Within BEEF-vdW on rev-vdW-DF2 geometries, an ordered monolayer of the phosphonic acid C18H39O3P (R-PO(OH)2 → RPO3H* + H*, R = octadecyl, H* on a surface anion) on clean rutile TiO2(110) (remark: not checked against measurements; sensitive to the slab's thickness; a small difference, which magnifies errors; at one density or more, protons moved, so the layer isn't quite the equation's product) is found to have a differential reaction energy per molecule from 2.61 to 3.49 molecules/nm² (negative = favorable) of -2.3 eV. Within PBEsol, the band of the Ge-H stretch of GeH bonded to three Ge (the lower in wavenumber of 2 such; 2 modes per cell) at the reacting site after the step Ge-H* + SiMe3(NMe2) → Ge-SiMe3* + HNMe2 on Ge(111) with a full monolayer of H in on-top sites (in-plane cell area of 1.2 nm²) (remark: not checked against measurements; the product may have lower forms) is found to have an infrared intensity I⊥ (per cell, field perpendicular to the surface plane) of 33 km/mol. A vacancy of C in 3C-SiC in F-43m (net spin 1 μB at charge +1 and 0 μB at charge 0) was studied in DD-r2SCAN, where its (+/0) defect level above the top of the valence band equals 2.06 eV and its (+/0) defect level below the bottom of the conduction band equals 0.54 eV. Within r2SCAN, a Be atom occupying a Ga lattice site complexed with an As vacancy in CuAu-I ordered As2GaIn (In and Ga in alternate (001) planes (the real alloy is mostly random), charge 0, Cs symmetry, local vibrational mode: the highest of 3, mainly a stretch of As-Be) is found to have a ν_harm of 535 cm^-1 and a vibrational wavenumber in the harmonic approximation using a cell with 64 sites and a single k point of 541 cm^-1. Substitutional Zn complexed with Cr at an interstitial site in Si-I (charge -1, spin 5/2, about C3v symmetry, nucleus: Si with 4 Si at 2.36 Å, 4.59 Å from the atom with the most spin, mean of 3 alike) was studied in HSE06 (remark: the isotropic part lacks core polarization), where its ²⁹Si HFC Axx (principal value of smallest magnitude) equals -3.30 MHz, its middle principal silicon-29 HFC value by magnitude equals -3.46 MHz and its largest-magnitude principal value of the ²⁹Si hyperfine tensor equals -3.95 MHz. Within r2SCAN ΔSCF on r2SCAN+rVV10 geometries, an S atom (in C2H6OSSb; bonded to H and Sb) of the adsorbed product of the step O-Sb(OEt)2* + H2S → O-Sb(OEt)(SH)* + EtOH (earlier: Sb(OEt)3 binds at O-H and loses OEt as EtOH) on (101) surface of α-cristobalite SiO2 with a single-silanol density of 4.9 nm⁻² (surface coverage 0.61 nm⁻²) (remark: not checked against measurements; the product may have lower forms; less sure, as electrons probably drifted into a level that the hole pulls down) is found to have an EB(S 2p3/2) − EB(S 2p3/2 of S bonded to 2 H in gas-phase H2S) of -1.91 eV and a core-hole screening part of the S 2p3/2 CLS relative to S coordinated to 2 H in an isolated H2S molecule of -1.96 eV. Within DD-RSH-CAM, Ta at an interstitial site in monoclinic O2Zr (remark: a lower state may be missing; a further charge may be stable; this method missed its lab check) is found to have a lower limit of the stable charge states of -1 e. gas-phase ligand exchange between InH2Cl and SiH4 to form InH3 and SiH3Cl was studied in PW6B95-D3(BJ)//ωB97X-D3(BJ) (remark: not checked against measurements), where its activation enthalpy at 298 K relative to the separated reactants on the singlet surface equals 72.4 kJ/mol. Within RPBE//rev-vdW-DF2, the reaction Co(acac)2* → Co(CH3C(O)CHC(CH2)O)(acac)* + H* on Co/Si-terminated CoSi(100) precovered with 10.2 H per nm² (1.56 nm² cell, acac: acetylacetonate) is found to have an energy of the activated complex relative to the reactant in the gas phase of 2.90 eV and an ETS(covered) − ETS(clean), both relative to the gas phase of 2.27 eV. the reaction SiCl4* → SiCl3* + Cl* on Si-terminated tetragonal MoSi2(112) precovered with 3.6 (Cp) per nm² (1.65 nm² cell) was studied in optB88-vdW//rev-vdW-DF2 (remark: the same calculation in rev-vdW-DF2 missed its lab check on clean surfaces' barriers; the barrier may be too high, as the path starts above the reactants' lowest state; the layer rearranges into a higher form than its reference, and a lower one may exist; the search may have missed a lower arrangement of the layer; the saddle is mainly another motion than the bond's breaking; the clean surface's cell may differ in width), where its ETS(covered) − ETS(clean), both relative to the gas phase equals 1.93 eV. Within binary-encounter-Bethe (BEB) theory on G0W0 levels//ωB97X-D3(BJ), gaseous AlFI2 (name: fluorodiiodoaluminium) (remark: not checked against measurements) is found to have an electron kinetic energy at the ionisation cross-section peak (E_peak) of 60 eV. Fe on Sn's site in rutile SnO2 in P42/mnm (net spin 3 μB at charge +1 and 4 μB at charge 0) was studied in HISS (remark: this method missed its lab check), where its (+/0) defect level above the top of the valence band equals 0.76 eV and its (+/0) defect level below the bottom of the conduction band equals 3.29 eV.